Computed values

compound & symmetry & system & functional & remark & conduction band minimum below the vacuum level [eV] \\
\hline
NaAsS$_2$ & C2/c & (100) surface, t$_{film}$ = 13.2 Å & PBEsol+D3(BJ) & - & 3.6 \\
Sc$_2$InN$_3$ & P4/nmm & (100) surface, t$_{film}$ = 6.4 Å & DFT-HSE06 & - & 3.2 \\
Pb$_4$SnS$_2$Se$_3$ & R$\bar{3}$m & (11$\bar{2}$0) surface, t$_{film}$ = 8.5 Å & DFT-r2SCAN & - & 3.3 \\
In2AlN2As & Imm2 & (100) surface, 7.3 Å film & SOGGA & - & 4.4 \\
Cs$_2$AgCl & Cmcm & (001) surface, t$_{film}$ = 14.6 Å & HISS & - & 1.7 \\
CdMn$_2$Br$_6$ & P$\bar{3}$1m & 2D form, number of layers: 1 & HISS & - & 3.0 \\
SnGe$_5$ & P2$_1$/m & (010) surface, H-passivated thin film, t = 8.2 Å & DFT-HSE06 & - & 3.3 \\
NiCO5 & P1 & sheet, 1 layer & r²SCAN+rVV10 & doubtful: the run may have ended in a false, metastable or unconverged electronic or spin state & 5.7 \\
Al5P2Sb3 & I-4m2 & (100) surface, 6.2 Å film & DFT-r2SCAN & - & 5.0 \\
Cd3HgO4 & Pmn21 & (110) surface, 9.6 Å film & DFT-HSE06 & - & 5.1 \\
α-zirconium nitride chloride & Pmmn & 2D form, number of layers: 1 & TM & - & 4.6 \\
K$_5$H$_3$F$_2$ & C2/m & (010) surface, t$_{film}$ = 5.8 Å & DFT-HSE06 & - & 0.7 \\
Rb$_2$TeSe$_2$ & Cmc2$_1$ & (110) surface, t$_{film}$ = 19.0 Å & DFT-r2SCAN & - & 2.9 \\
CdZn4S3Te2 & Imm2 & (010) surface, 6.1 Å film & HISS+SOC & - & 3.4 \\
InGa2Te2Se & Cm & sheet, 1 layer & rev-vdW-DF2 & - & 4.0 \\
KCd2Zn2As3 & R-3m & (11-20) surface, 10.5 Å film & DFT-PBEsol & - & 3.7 \\
1T-calcium iodide & - & 2D form, 2 layers thick & DFT (LDA) & - & 3.2 \\
RbCuO$_2$ & Cmcm & (100) surface, t$_{film}$ = 12.1 Å & HISS & - & 2.3 \\
ZrReS$_4$ & C2/m & 2D form, 2 layers thick & DFT-HSE06 & - & 5.9 \\
MgHfN$_2$ & R$\bar{3}$m & (10$\bar{1}$0) surface, t$_{film}$ = 5.5 Å & DFT-HSE06 & - & 3.9 \\
TiPtO$_4$ & I4$_1$md & (110) surface, t$_{film}$ = 13.8 Å & BEEF-vdW & - & 6.8 \\
AgInSe2 & Pna21 & (010) surface, 8.5 Å film & DFT-PBEsol & - & 4.5 \\
SbBO$_3$ & - & substitutional phosphorus on the antimony site in a sheet, substitution level 1/6 & r²SCAN+D3(BJ) & doubtful & 2.3 \\
CdGe2O5 & P-1 & (010) surface, 9.9 Å film & HSEsol & - & 4.6 \\